DFT results

At the MS2 level, Ga₂PAs (Pmn2₁) (remark: doubtful: it includes the strain energy of another functional's geometry) shows a ΔH_f of -0.36 eV atom⁻¹.
According to MACE-MPA-0 (machine-learned potential), neutral V_{Zr} in Li₂ZrN₂ (P-3m1) (45-atom cell, from the pure elements) has a defect formation enthalpy ΔH_f of 9.77 eV.
According to GGA-PBE, Mo_{Hf} in HfZrN₂ (P-3m1) (1 in 8) has a density of states N(E) averaged over approximately E_F ± 0.4 eV of 0.291 states/eV per atom.
According to PW91, As_{S} (site 1 of 4) in Cd₅S₄Se (Cm) (1 in 12) (remark: doubtful: the moment doesn't fit the electron count, so bands are partly filled on this k-mesh) has a net spin magnetization integrated over the cell of 0.557 μB and a maximum spin magnetic moment on a single atom of 0.102 μB.
According to GGA-PBE, Hg substituting for Al in zinc-blende AlAs (F-43m) (1 in 27) (remark: doubtful) has a net spin magnetization integrated over the cell of 0.222 μB and a maximum spin magnetic moment on a single atom of 0.012 μB.
At the PBEsol+D3 level, BiSbS₃ (C2/m) (remark: doubtful: the gap is so narrow that the bands may be inverted) shows a hole conductivity effective mass (directional harmonic mean) of 0.261 m0.
According to PET-MAD-S 1.6 (machine-learned potential), Ni₂GeNb (Pmmn) has a volume of 13.3 Å³ per atom.
At the GGA-PBE level, Sn_{In} in InTaO₄ (Cmmm) (under +2% of biaxial strain in the (100) plane ({110} on the underlying tetragonal axes), 1 in 4) shows a unit cell dimension a of 6.801 angstrom, a lattice constant b of 7.239 angstrom, a unit cell dimension c of 3.229 angstrom, an avg. dopant–NN distance (6 neighbors) of 2.188 angstrom and a relative change in mean atomic volume of 0.283 %.
At the GFN1-xTB (tight binding) level, GeCSi10 (Cm) shows a highest Γ-point phonon frequency of the simulation cell of 504.4 1/cm and a formation energy referenced to the P-1 phases of GeSi₅ and CSi₅ of 14.16 meV/atom.
At the GGA-PBE level, IrCoAl₂ (P4/mmm) shows a density of states N(E) averaged over approximately E_F ± 0.4 eV of 0.320 states/eV per atom, a spin polarization around the Fermi energy of 13.02 % and a maximum spin magnetic moment on a single atom of 0.260 μB.
At the PET-OMat-S (machine-learned potential) level, Ag₆NbVO₈ (C2) shows a bulk modulus B_0 of 51 GPa.
At the GGA-PBEsol level, the gamma-CuTi-type ZrAg (100) surface (5.2 Å film) shows a mean distance to the closest neighbouring atom of 2.864 angstrom, a z_max − z_min of the slab's atomic positions of 3.373 angstrom and a minimum nearest-neighbour distance of 2.842 angstrom.
According to GGA-PBE, neutral V_{Sc} in ScNbC₂ (R-3m) (under +1% of biaxial strain in the (0001) plane ({111} on the underlying cubic axes), 28-atom cell) has a density of states N(E) averaged over approximately E_F ± 0.4 eV of 0.323 states/eV per atom.
At the GGA-PBEsol level, AlInGaAs₃ (Cc) shows a volume of 24.4 Å³ per atom.
According to r²SCAN, the CdHfO₃ (11-20) surface (R3c) (5.5 Å film) has a calculated direct band gap of 2.519 eV.
At the GGA-PBE level, AlInPAs (Pm) shows a volume of 24.8 Å³ per atom.